Calculated properties

OH-terminated amorphous HfO₂ (6.7 OH nm⁻²), surface Hf atom (bonded to 6 O, and to C of the adsorbate; 3.8 Å below the adsorbate-free surface's top heavy atom) beside intact adsorbed CF2, at a coverage of 0.84/nm²; r2SCAN ΔSCF on r2SCAN+rVV10 geometries (remark: its lab check passed, but had no case like this; one small patch, and a learned potential made the glass; partly dissociated, with a bond stretched by over 18%; at best metastable, as a reacted form is lower; a bond of the surface opens; less sure for a transition metal in a compound); hafnium 4f7/2 core-electron binding energy shift (ΔCEBE) from the same level in the substrate -0.01 eV; ΔBE_initial(Hf 4f7/2) vs. substrate peak -0.02 eV; Hf 4f7/2 XPS shift due to final-state effects, measured from the substrate's own peak 0.01 eV
H-covered InN(0001) surface, reaction CH3(g) + H* → CH4(g) (abstraction by a radical) at a surface In atom, 3/4 ML H, 1.30 nm² supercell; HSE06-D3(BJ)//r2SCAN+rVV10 (remark: r2SCAN+rVV10 missed its lab check on barriers; its electronic state is in doubt; no saddle was found); energetic span δE, max(Ej − Ei) with state j after state i, desorption included 0.34 eV
vapor-phase conversion of Pt(CH₂CHCH₂)₂ into PtH(CH₂CHCH₂)₂(OH) via H₂O oxidative addition; ωB97M-V//ωB97X-D3(BJ) (remark: this method missed its lab check on transition metals' reaction enthalpies; the path may end in a higher isomer of the product); ΔH_rxn at 298 K 122.9 kJ/mol; ΔGr at 1 bar and 100 °C 179.9 kJ/mol; ΔGr at 1 bar and 200 °C 195.1 kJ/mol; ΔGr at 1 bar and 300 °C 210.2 kJ/mol; ΔGr at 1 bar and 400 °C 225.1 kJ/mol
(101)-oriented alpha-cristobalite SiO₂ with 4.9 Q3 Si-OH surface sites per nm², band of the skeletal bend at C bonded to Mo and O (mixed with the skeletal bend at Mo bonded to five C and O; the highest in wavenumber of 4 such; one mode per cell) at the reacting site after the step Mo(CO)6 → Mo(CO)5* + CO, 1.6 nm² per periodic cell; r2SCAN+rVV10 (remark: not checked against measurements; the product may have lower forms); surface-normal component of the infrared intensity per cell 6.2 km/mol
step AlCl₂* + CuI* → AlCl₂I* + Cu* on θ-CuAl₂(101) terminated by Al/Cu; rev-vdW-DF2 (remark: this method missed its lab check; the saddle is only one stage's, and another may be higher; DFT didn't follow the whole path); reaction barrier referenced to the separately adsorbed reactants 0.18 eV
twofold-coordinated N with a dangling bond (bonded to two Si) near Si₃N₄/GaN interfaces on polar GaN faces, Ga-face (0001) GaN/a-Si₃N₄ interface 1, 5.4 Å into the Si₃N₄; HSE06 (remark: one site in one model; shallow levels aren't counted); q(EF = E_VBM), GaN 1 e; most stable defect charge when the Fermi energy is at the bottom of the GaN conduction band -1 e
rutile TiO₂, technetium substituting for titanium, total spin moment of 2 μB in the -1 charge state and 3 μB in the -2 charge state; DD-r2SCAN (remark: other motions may carry the capture; depends on the cell's size; the host also self-traps holes; from an extrapolated curve; such barriers missed their lab check, and real ones can be far lower); hole capture barrier from Marcus theory (initial charge state -2) 1.77 eV
interstitial H near the interface of orthorhombic Hf0.5Zr0.5O2(100) on amorphous Al2O3, 1.4 Å into the orthorhombic Hf0.5Zr0.5O2 from interface 1, bonded to 1 O + 1 Zr at charge +1, bonded to 2 Hf + 1 Zr at charge -2; r2SCAN (remark: one site in one model; a metastable level in HSE06; the H stays a proton, with its electrons on the stack's own atoms; the same calculation in HSE06 missed its lab check); E(0/-1) − Ev, orthorhombic Hf₀.₅Zr₀.₅O₂ 1.88 eV
amorphous In-Ga-Zn-O (In:Ga:Zn = 3:2:1), O atom (bonded to 2 Ga and 1 Zn; 3.46 Å from the defect) at an O vacancy holding one H (charge +1; as H on metal; the missing O was bonded to 1 In, 2 Ga and 1 Zn; nearest metals Ga at 1.9 Å, In at 2.4 Å, Zn at 2.5 Å, Ga at 2.6 Å and Ga at 3.5 Å); LAK on r2SCAN geometries (remark: such values missed their lab check; a learned potential made the glass); ¹⁷O C_Q 3.89 MHz
bixbyite In₂O₃ [Ia-3], complex formed by an indium monovacancy and zinc substituting for indium, 6-fold O-coordinated In site (mean distance 2.18 Å) and 6-fold O-coordinated In site (mean distance 2.19 Å), total magnetic moment 2 μB for q = 0 and 1 μB for q = -1; r2SCAN (remark: one vibration describes it poorly; from an extrapolated curve; such values missed their lab check); Huang–Rhys S of the final charge state -1 after a vertical transition at the geometry of charge state 0 49
(2×1) Si₀.₅Ge₀.₅(100) with one hydrogen atom chemisorbed on each atom of the surface dimers, etch step (*Ge)(*Si)(*SiH)GeH + HF(g) → (*Ge)(*Si)GeHF + *SiH2 (HF breaking the Ge-Si dimer bond), reacting Ge with initial Ge–H 1.54 Å, Ge–Si 2.40 and 2.46 Å and Ge–Ge 2.44 Å, 2.46 Å bond cleaved, 1.22 nm² supercell; HSE06-D3(BJ)//r2SCAN+rVV10 (remark: not checked against measurements; one random arrangement of the alloy); ΔE_ads prior to reaction (< 0 when bound) -0.19 eV; product energy relative to the separated reactants -0.34 eV
amorphous GeSe2, reaction Ge-Se + H2S → Ge-SH + H-Se of one molecule with one Ge-Se bond, at one 2.39 Å bond picked as typical, with the attacked Ge bonded to 4 Se, and the leaving Se to 1 Se and 1 Ge at an angle of 102° to the bond; r2SCAN+rVV10 (remark: a learned potential made the glass; the highest of 3 saddles; includes a lasting rearrangement of the glass); change in zero-point energy from the isolated gas molecule and empty glass to the transition state 0.02 eV
N adsorbed on Cu(110), 1.8 N/nm², most stable site; r2SCAN+rVV10 on rescaled rev-vdW-DF2 geometries (remark: the same calculation in rev-vdW-DF2 missed its lab check on pure metals); ΔE_N = E(N*) + (3/2) E(H₂, gas) − E(*) − E(NH₃, gas) 1.76 eV
cubic Y2O3 [Ia-3], Zn on Y's site, charge -2, spin 1/2, on the Y site with 6 O at a mean 2.28 Å, about C1 symmetry, nucleus: Y with 6 O at 2.25 to 2.36 Å, 3.15 Å from the atom with the most spin; r2SCAN on HSE06 geometries (remark: this charge is never the stable one); spin density integrated over the atom's Voronoi cell 0.070 electrons
excess boron atom in a-Ta₄N₅, in one cell, at the most stable site, with nearby atoms N 1.45, N 1.49, N 1.50, Ta 2.61, Ta 2.71, Ta 2.97, Ta 2.99 Å away; r2SCAN (remark: a most stable site has a host atom moved to another place, and a lower one may have been missed; a learned potential made the glass); partial charge on boron from Bader analysis 2.15 e; approximate partial atomic volume of boron 1.3 Å^3; largest displacement of any host atom (here Ta) 1.72 Å
gas-phase ion-pair formation e⁻ + Ti(NMe2)2 → Ti(NMe2)⁻ + NMe2⁺ (rearranged) + e⁻; r2SCAN-D4//ωB97X-D3(BJ) (remark: not checked against measurements); thermochemical reaction threshold ΔE(0 K) 8.99 eV
bare W(110), ordered monolayer of the phosphonic acid C7H9O3P (R-PO(OH)2 → RPO3H* + ½ H2, R = benzyl), 4.04 molecules per nm², 2 per cell; rev-vdW-DF2 (remark: this kind of calculation missed its lab check); SAM thickness (uncoated surface's top atom to molecules' top atom, H atoms excluded) 7.5 Å
Ru [P63/mmc], Ar migration by the interstitial mechanism, at the highest saddle for diffusion in three dimensions, Ar next to 5 Ru; r2SCAN; energy ħω of the lower of the two Ar modes transverse to the diffusion path (frozen lattice) 57 meV; higher vibrational energy ħω of Ar perpendicular to the migration path (host atoms fixed) 57 meV
aqueous reaction [Hg(H₂O)₆]2+ + C₁₀H₁₂N₂O₈4- ⇄ [Hg(C₁₀H₁₂N₂O₈)(H₂O)]2- + 5 H₂O, ligand, in any protonation state: ethylenediaminetetraacetate; ωB97M-V/SMD//B3LYP-D4 with no outer waters (remark: this method missed its lab check; the method's mean absolute error on like measurements is 9.3 log units); common logarithm of the equilibrium binding constant at 25 °C 44.3; standard Gibbs energy of reaction (ΔrG°) at 25 °C -253.1 kJ/mol
initially bare rutile SnO2(110), after adsorbing 14.0 H per nm², 1.29 nm² cell; r2SCAN+rVV10 (remark: a rebuilt layer, which a real surface needn't reach; electrons probably enter the slab's conduction band, so it's sensitive to the cell and method; from a provisional projection; sensitive to the slab's thickness); H-O ICOHP (avg.), added H attached to 1 O -9.13 eV; ICOBI bond index of the H–O bonds, averaged over added H with O coordination number 1 0.74
glassy GeS₂, reaction S-S + H2O → S-OH + H-S of one molecule with one S-S bond, one 2.06 Å S–S bond picked for a low transition state, attacked S bonded to 1 S and 1 Ge, leaving S bonded to 1 S and 1 Ge at 106° to the bond; rev-vdW-DF2 on r2SCAN+rVV10 geometries (remark: not checked against measurements; a learned potential made the glass); insertion energy of the intact molecule from the gas phase to a site beside the bond in the empty glass -0.19 eV
MoO₂Br₂ on NH-precovered Mo(110) (10.7 NH/nm²), slab cell with a surface area of 1.12 nm²; rev-vdW-DF2 (remark: the layer rearranges into a higher form than its reference, and a lower one may exist); shortest molybdenum-molybdenum bond from adsorbate to surface 2.63 Å
(0001) face of bare titanium, ordered monolayer of the amine C10H6F17N (R-NH2 → RNH2*, R = 1H,1H,2H,2H-perfluorodecyl), surface density 3.37 molecules per nm², 1 in each cell; rev-vdW-DF2 (remark: r2SCAN+rVV10's magnetism here may be an artefact; without spin, though the layer may be magnetic); tail gauche bond count 0 per cell; avg. no. of bonds to substrate 1 per molecule; bond length between the molecule's anchoring N atom and the substrate Ti 2.24 Å
sinoite (Si₂N₂O), complex formed by a nitrogen antisite on the oxygen site and boron substituting for silicon, lowest-energy structure taken separately for each charge; r2SCAN (remark: not checked against measurements); trace of the relaxation volume tensor for q = -1, EF at the VBM -3.1 Å^3; relaxation volume in charge state -1 with the Fermi level at the conduction band minimum -13.7 Å^3
Y-doped β-Ga₂O₃ (C2/m, 8.33% of Ga sites substituted, 3.2×10²¹ cm⁻³), ordered neutral dopants, site CN = 6 (O neighbors), undoped-host lattice (r2SCAN), w/o SOC; TASK on r2SCAN geometries (remark: not checked against measurements); calculated band gap of the pristine host 4.060 eV; calculated gap between occupied and unoccupied bands of the doped supercell at the sampled k-points 4.380 eV
excess fluorine atom in a-Ta₂N, ensemble average over cells, strongest binding site half occupied when equilibrated with ideal F₂ gas; PBEsol on rescaled r2SCAN geometries (remark: not checked against measurements; a cell of the glass isn't fully settled; a most stable site has a host atom moved to another place, and a lower one may have been missed; a site's energy may be too low, if the glass itself settled; a learned potential made the glass); log10 gas pressure (bar, 25 °C) -113.5; log10 gas pressure (bar, 100 °C) -89.0; log10 gas pressure (bar, 400 °C) -45.6
indium gallium oxide (amorphous, 1 In per 5 Ga), O atom (bonded to 3 Ga; 3.21 Å from the defect) at an O vacancy (charge 0; the missing O was bonded to 3 Ga; nearest metals Ga at 1.4 Å, Ga at 1.8 Å, Ga at 2.2 Å, Ga at 3.4 Å and Ga at 3.4 Å); HSE06 on r2SCAN geometries (remark: such values missed their lab check; a learned potential made the glass); ¹⁷O C_Q 5.45 MHz
loss of one H atom from adsorbed CH₂C(O)CHC(CH₂)O to the Rh(100) surface, leaving CH₂C(O)CHC(CH)O* and H*; rev-vdW-DF2; transition-state C–H bond length for the bond being broken 1.61 Å; imaginary frequency of the transition state (magnitude, rigid slab) 806 cm⁻¹; net Bader charge on the adsorbate in the activated complex -0.92 e; ZPE correction to the forward barrier -0.16 eV
4H-SiC [P63mc], Mg on Si's site next to Sc on Si's site, 4H polytype, charge -1, spin 1, on the hexagonal site of Si and the quasi-cubic site of Si, about C1 symmetry; DD-PBE0 on HSE06 geometries (remark: the ground state is unsure); spin population summed over all C atoms 1.78 electrons; spin population summed over all Mg atoms 0.07 electrons; spin population summed over all Sc atoms 0.08 electrons; spin population summed over all Si atoms 0.07 electrons
interstitial H near the interface of HfO2 on Ge(001), 2.3 Å into the Ge from interface 2, the lower (001) face of Ge against HfO2, bonded to 2 Ge at charge +1, bonded to 1 Ge at charge -1, Fermi level at the VBM of Ge, against H2 molecules; HISS (remark: one site in one model; not checked against measurements); formation energy of the defect with charge q = +1 0.97 eV; formation energy of the defect with charge q = 0 1.55 eV
HfZrO₄ [Pc], complex formed by a hydrogen interstitial defect and tungsten substituting for hafnium, polar orthorhombic phase, Hf and Zr in alternate (001) planes, charge +1, spin 1, about C1 symmetry, nucleus: Hf with 7 O at 2.04 to 2.24 Å, 3.42 Å from the atom with the most spin; DD-PBE0 on HSE06 geometries (remark: hardly checked against measurements for such a metal; the isotropic part lacks core polarization); ¹⁷⁷Hf isotropic hyperfine parameter a_iso 9.41 MHz; dipolar ¹⁷⁷Hf hyperfine coupling constant T (A∥ = a_iso + 2T) 0.42 MHz
amorphous In-Ga-Zn-O (In:Ga:Zn = 2:3:1), O atom (bonded to 2 In and 2 Ga; 2.63 Å from the defect) at an O vacancy with one H 2.1 Å away (charge -1; as H on metal; the missing O was bonded to 1 In and 2 Ga; the metals nearest to the vacant site are Ga at 1.6 Å, Ga at 1.6 Å, In at 2.3 Å, Ga at 3.5 Å and Ga at 3.8 Å); LAK on r2SCAN geometries (remark: such values missed their lab check; a learned potential made the glass; metals trap two of the electrons, and in HSE06 such forms are almost never as stable as charge +1; the sign means little, as η is near 1); ¹⁷O C_Q 2.04 MHz